## random hcp Ru0.667Mo0.333 alloy
r2SCAN meta-GGA results
a-axis lattice parameter: 2.740 Å
lattice constant c: 4.372 Å
average Mo-Mo nearest-neighbor distance: 2.775 Å
average Mo-Ru bond length: 2.717 Å
average Ru-Ru nearest-neighbor distance: 2.709 Å

## the gas-phase dissociative electron attachment e⁻ + SnMe(OMe)3 → SnMe(OMe)2⁻ + OCH3
B2GP-PLYP-D3(BJ)//ωB97X-D3(BJ) results
remark: not checked against measurements
thermodynamic threshold energy at 0 K: 0.89 eV

## amorphous InGaZnO_x (In/Ga/Zn molar ratio 4/1/1), O atom (bonded to 3 In at 2.07 to 2.13 Å), no defects, quench #2
HSE06 on r2SCAN geometries results
remark: such values missed their lab check; a learned potential made the glass
¹⁷O quadrupole coupling C_Q (eQV_zz/h): 4.23 MHz

## a-Al₂O₃ (7.2 OH/nm²), reaction Mo(CO)6 → Mo(CO)5* + CO at a full inhibitor layer of 1-octanethiol (bound by OctSH + OH* → C8H17S* + H2O; 4.5 per nm²), less one molecule per cell,, surface cell area 1.11 nm², p = 10 Pa
transition-state theory on optB88-vdW//r2SCAN+rVV10 results
remark: not checked against measurements; from a constrained structure, not a true saddle; one patch of a glass that a learned potential made; the slab has a lower form; with estimated vibrations
log10 of the first-order rate constant for reaction of the adsorbed species, in s⁻¹, at 250 °C: -28.8